Calculated properties

Task: estimate the LAK + Landauer transport result for the Σ9(221)[1-10] STGB in CsCl-type RuAl with Ti substituted for Al (areal solute density 1.25 atoms/nm²) (remark: the same calculation in r2SCAN missed its lab check on pure metals' clean boundaries; the solute hardly binds there; the solute's site lies off the boundary plane; may not be converged).
Answer: specific resistance added to the clean boundary's 0.076 fΩ m², specific resistance 0.976 fΩ m², mean electron reflection probability 57.3 % and Landauer conductance per area 0.5873 ×10¹⁵ S/m²